Computed values

Task: estimate the PW91 result for Nb2TiN3 [#12] (Immm configuration) (remark: doubtful: it includes the strain energy of another functional's geometry).
Answer: energy relative to the C2/m ordering 1.780 meV/atom

Q: What does PBEsol0 give for GaAg2LuO4 [#2] (P-1 configuration) (remark: doubtful: it includes the strain energy of another functional's geometry)?
A: The energy relative to the C2/m ordering is -14.72 meV/atom.

Task: estimate the SevenNet-0 (machine-learned potential) result for Zr2CN [#12].
Answer: energy relative to the C2/m ordering -2.729 meV/atom

Q: What does r²SCAN give for SnGeTe2 [#8]?
A: The energy relative to the C2/m ordering is -23.57 meV/atom.

Q: What does LDA give for ZnMgO2 [#8] (remark: doubtful: it includes the strain energy of another functional's geometry)?
A: The energy relative to the C2/m ordering is -3.783 meV/atom.

Q: What does HSEsol give for YScN2 [Cm] (remark: doubtful: it includes the strain energy of another functional's geometry)?
A: The energy relative to the C2/m ordering is -4.952 meV/atom.

Task: estimate the r²SCAN result for TiCoLi2O4 [#2] (remark: doubtful: it includes the strain energy of another functional's geometry).
Answer: energy relative to the C2/m ordering 15.82 meV/atom

Task: estimate the PBEsol result for YSc2In2N5 [Cm].
Answer: energy relative to the C2/m ordering 6.953 meV/atom